According to mBJ, Cd2Al2SiGeN6 (P1) has an electron effective mass m* of 0.33 mₑ.
According to TASK, CsGaAsH (P3m1) has an electron effective mass m* of 0.12 mₑ.
At the r2SCAN+rVV10 level, GeAlSbSe (P3m1) (remark: doubtful) shows an electron effective mass m* of 0.15 mₑ.
At the r2SCAN level, rhombohedral GaAl3InCuS8 (R3m) shows an electron effective mass m* of 0.21 mₑ.
At the r2SCAN+SOC level, Pb4CdSTe4 (R-3m) (remark: doubtful: the gap is so narrow that the bands may be inverted) shows an electron effective mass m* of 0.08 mₑ.
According to OFR2, orthorhombic CaCs2TeS (Ima2) has an electron effective mass m* of 0.34 mₑ.
According to TASK, cubic AgCs3Br4 (Pm-3m) has an electron effective mass m* of 0.53 mₑ.
At the MGGAC level, rhombohedral AsSeCl (R3m) shows an electron effective mass m* of 0.29 mₑ.
At the N12 level, trigonal SnCdPbS3 (P3m1) (remark: doubtful) shows an electron effective mass m* of 0.27 mₑ.
At the PBEsol+D3(BJ) level, rhombohedral C5P4 (R3c) shows an electron effective mass m* of 2.42 mₑ.
At the HSE06 level, hexagonal TiK2H6 (P-62m) shows an electron effective mass m* of 2.18 mₑ.
According to vdW-DF2, cubic lithium rubidium sulfate (RbLiSO4) (F-43m) has an electron effective mass m* of 0.60 mₑ.
At the SCAN+rVV10 level, tetragonal AlGa2BN4 (P-42m) shows an electron effective mass m* of 0.28 mₑ.
At the r2SCAN level, orthorhombic MgBaS2 (Cmcm) shows an electron effective mass m* of 0.49 mₑ.
At the r2SCAN+D3(BJ) level, rhombohedral InGeTe3 (R-3) shows an electron effective mass m* of 0.11 mₑ.
According to PBEsol, rhombohedral CsCl3 (R-3m) has an electron effective mass m* of 1.79 mₑ.
According to r2SCAN+D4, Cd2AlBiO6 (R3) has an electron effective mass m* of 0.20 mₑ.
At the LDA level, monoclinic YLiI4 (C2/m) (remark: doubtful) shows an electron effective mass m* of 1.07 mₑ.
According to PBEsol, K2Cd2OSe2 (C2/m) has an electron effective mass m* of 0.19 mₑ.
According to PBEsol, tetragonal bismuth niobate (BiNbO4) (I41/a) has an electron effective mass m* of 0.97 mₑ.
At the BEEF-vdW level, rhombohedral LiGeP (R3m) shows an electron effective mass m* of 0.29 mₑ.
According to mBEEF, trigonal ordered YAl0.5Ga0.5WO6 (P-3) has an electron effective mass m* of 1.17 mₑ.
According to PBEsol, tetragonal HfCu4Te4 (I-42m) has an electron effective mass m* of 0.48 mₑ.
At the r2SCAN+SOC level, tetragonal Ga2AgAsSe2 (I-4m2) (remark: doubtful: the gap is so narrow that the bands may be inverted) shows an electron effective mass m* of 0.06 mₑ.
According to AK13, tetragonal ordered BaGe0.5Si0.5N2 (I-4) has an electron effective mass m* of 2.09 mₑ.
According to r2SCAN, tetragonal CaNaAsO4 (I-4) has an electron effective mass m* of 0.52 mₑ.
According to MS0, CsRbSn2Br6 (R32) has an electron effective mass m* of 0.19 mₑ.
According to optB86b-vdW, trigonal Al6P2As3Sb (P3m1) (remark: doubtful) has an electron effective mass m* of 0.21 mₑ.
At the r2SCAN+rVV10+SOC level, Pb3ZnSTe2Se (Pm) shows an electron effective mass m* of 0.18 mₑ.
According to PBEsol, rhombohedral ZnCd2CaSe4 (R3m) has an electron effective mass m* of 0.10 mₑ.
At the r2SCAN level, NaLa2AgTe4 (P2/m) (remark: doubtful) shows an electron effective mass m* of 0.55 mₑ.
According to HISS, monoclinic La3Rb3S3Te2Se (Cm) (remark: doubtful) has an electron effective mass m* of 0.57 mₑ.